r2SCAN+rVV10 on r2SCAN geometries gives the recoil ejection of SiF from the surface of pristine Si(100) in the p(2×2) buckled-dimer reconstruction after an uptake of 3.4 HF nm⁻² (recoil group: whole SiF, direction: outward normal, Si-Si bonds to surface: 3, depth of group's Si below highest atom: 1.51 Å, cell: 1.18 nm², temperature: 0 K) (remark: the same calculation in r2SCAN missed its lab check on differences between elements' cohesive energies) an unrelaxed removal energy of neutral SiF (all atoms fixed) of 6.57 eV.
HSE06 on r2SCAN geometries gives the recoil ejection of Si from the surface of bare p(2×2)-reconstructed Si0.5Ge0.5(100) surface with buckled dimers (kick 25° from the outward normal at a random open azimuth to the Si atom, which has 3 Si-Ge bonds to the surface and lies 0.88 Å below the highest atom, 1.22 nm² cell at 0 K) (remark: not checked against measurements) an energy cost of removing a neutral silicon atom with all atomic positions fixed of 6.00 eV.